Simulation summary

crystal & space group & system & functional & D(E) averaged from about 0.4 eV below to about 0.4 eV above E$_{F}$ [states/eV per atom] \\
\hline
As$_{3}$Ga$_{3}$InN & Pm & point defect Vac$_\text{As}^{×}$ (next to 2 Ga and 2 In), 32 atoms per supercell & HSEsol & 0.099 \\
Ba2Pt5Si & I4mm & Sn substituting for Si, 1 in 4 & SOGGA & 0.378 \\